DFT results

Formula  Symmetry  System  Theory  Remark  Result
Ti2Ru3RhAl2  Pmm2  Ni substituting for Ru (next to 2 Al, 2 Rh, 4 Ru and 6 Ti), substituted fraction x = 1/12  DFT (r2SCAN)  -  density of states within about 0.4 eV of the Fermi level 0.282 states/eV per atom
Nb5Te4  I4/m  La substituting for Nb (12-fold site), substituted fraction x = 1/15  DFT (r2SCAN)  -  density of states within about 0.4 eV of the Fermi level 0.636 states/eV per atom
UPdSn  P63/mmc  neutral Pd vacancy, supercell size: 36 atoms  DFT-LDA  -  density of states within about 0.4 eV of the Fermi level 1.705 states/eV per atom; spin polarisation near the Fermi level 45.73 %; net spin moment of the cell 30.48 μB; largest spin moment on one atom 1.998 μB
CaCu2Si  P63/mmc  Zn substituting for Cu, substituted fraction x = 1/16  hybrid DFT (HSE06)  doubtful  density of states within about 0.4 eV of the Fermi level 0.241 states/eV per atom
L12 TaRh3  Pm-3m  Cr substituting for Ta, substituted fraction x = 1/8  hybrid DFT (HSE06)  -  density of states within about 0.4 eV of the Fermi level 0.420 states/eV per atom; spin polarisation near the Fermi level 6.42 %
Zr4RuRh  P4/mmm  neutral Rh vacancy, supercell size: 24 atoms  DFT (r2SCAN)  -  density of states within about 0.4 eV of the Fermi level 0.806 states/eV per atom
Ba4MnCuSi6  Fmm2  -  DFT (PBEsol)  not the ground state  density of states within about 0.4 eV of the Fermi level 0.563 states/eV per atom; spin polarisation near the Fermi level -24.40 %; largest spin moment on one atom 3.421 μB; energy of mixing from Ba2CuSi3 and Ba2MnSi3 in the Fmmm structure 6.971 meV/atom
cubic Laves phase CaRh2  -  Ta substituting for Ca, substituted fraction x = 1/8  DFT (PBEsol)  -  density of states within about 0.4 eV of the Fermi level 0.852 states/eV per atom
Hf2Si  I4/mcm  -  r2SCAN+rVV10  -  density of states within about 0.4 eV of the Fermi level 0.390 states/eV per atom
V2RuSi2  P4/mbm  -  DFT (r2SCAN)  -  density of states within about 0.4 eV of the Fermi level 0.890 states/eV per atom
CeNiB4  I4/mmm  neutral Ni-on-B antisite (3-fold site), supercell size: 24 atoms  DFT (PBEsol)  -  density of states within about 0.4 eV of the Fermi level 0.891 states/eV per atom
NbMo2Pt4Al4  Cm  neutral Mo vacancy (next to 6 Al and 6 Pt), supercell size: 33 atoms  DFT (PBEsol)  doubtful: the average over energy may be far from the value at the Fermi level itself, and can even change the other way  density of states within about 0.4 eV of the Fermi level 0.567 states/eV per atom